Simulation summary

* KFeAsO4 in R-3: r²SCAN+U density ρ 3.61 g/cm³
* WMgTe2Cl2 in #156: r²SCAN+rVV10 volume 24.4 A^3/atom
* CrKBr3 in #9: r²SCAN+rVV10 formation energy per atom -1.38 eV/atom
* AlCuSi2P4 in #121: r²SCAN+rVV10 volume 18.3 A^3/atom
* AcHCl2 in #194: rev-vdW-DF2 calculated smallest direct bandgap minus fundamental bandgap of an isolated layer 0.34 eV, monolayer ionization potential 7.48 eV, work function difference ΔΦ between the two faces of a free-standing layer 0.00 eV, calculated bandgap difference ΔEg (isolated layer minus bulk crystal) 0.14 eV, total magnetic moment per area of an isolated single layer 0 μB per nm²
* Mg3IBr5 in #157: r²SCAN+rVV10 total magnetic moment per atom 0.00 μB/atom
* FeOs2O6 in P42/mnm: r2SCAN density ρ 9.21 g/cm³, energy relative to competing phases -14 meV per atom, atomisation energy per atom 5.48 eV/atom, DOS at the Fermi level 0.20 per eV per atom
* Ni3Nb3B2P in #189: r2SCAN volume 11.7 A^3/atom
* ZnRb3P2H in #8: r2SCAN volume 36.2 A^3/atom
* BiK2Cs in #225: HSE06 with spin-orbit coupling calculated band-gap energy 0.59 eV
* CdEuCs2Sb2 in #26: r²SCAN+rVV10 formation energy per atom -0.75 eV/atom
* LiNaS in #215: r²SCANh formation energy per atom -1.37 eV/atom
* Pt2CeO6 in #162: r2SCAN volume 12.7 A^3/atom
* CrTl2NaF6 in #225: PBE largest site-resolved magnetic moment 2.38 μ_B, saturation magnetization 0.22 T, energy of the lowest non-ferromagnetic order relative to the ferromagnetic state 0.0 meV per magnetic atom
* AlNaK2N2 in #72: r2SCAN density ρ 2.70 g/cm³, energy relative to competing phases 192 meV per atom, atomisation energy per atom 3.05 eV/atom
* NaCl-type HfB: PBE density ρ 11.13 g/cm³, energy relative to competing phases 339 meV per atom, atomisation energy per atom 6.75 eV/atom, DOS at the Fermi level 0.54 per eV per atom; vs experiment: density 12.8 g/cm³ (cubic B1, theoretical, from lattice)
* Ba3Mg3Bi4 in I-43d: r²SCAN+rVV10 density ρ 6.53 g/cm³, energy relative to competing phases 187 meV per atom, atomisation energy per atom 2.95 eV/atom
* Co2Li2GeO5 in #2: r²SCAN+U total magnetic moment per atom 0.30 μB/atom
* CdPd2Y in #225: PBE formation energy per atom -0.73 eV/atom
* Pt2Sc in #227: r2SCAN bulk modulus 197 GPa
* U2TiO6 in P2/c: r2SCAN formation energy per atom -3.54 eV/atom
* OsO2 in Pbcn: PBEsol density ρ 11.98 g/cm³, DOS at the Fermi level 0.44 per eV per atom; vs experiment: OsO2 (rutile, P42/mnm): density 11.4 g/cm³
* Ag3AsI6 in #146: HSE06 calculated band-gap energy 2.30 eV
* LaPtSn in P-6m2: r2SCAN calculated band-gap energy 0.00 eV